Simulation summary

Crystal	Theory	Shear modulus [GPa]	Young's modulus [GPa]
defect chalcopyrite Al2HgS4	r2SCAN	23	59